DFT results

We ran r²SCAN+SOC on valence-band holes in epsilon-molybdenum trioxide and found that its highest power factor normalised by the relaxation time at 300 K is 18 ×10¹⁰ W/(m K² s), its highest power factor normalised by the relaxation time at 600 K is 35 ×10¹⁰ W/(m K² s) and its highest power factor normalised by the relaxation time at 900 K is 53 ×10¹⁰ W/(m K² s).
We ran r²SCAN+rVV10 on magnesium hexafluoroantimonate (C2) and found that its frequency of the highest phonon mode is 733 1/cm, its frequency of the highest longitudinal optical (LO) mode at the Γ point is 733 1/cm, its phonon band center is 322 1/cm, its Debye temperature from the mean lattice vibrational frequency is 617 K, its largest gap in the phonon spectrum is 81 1/cm and its phonon zero-point energy E_ZP is 59.8 meV/atom.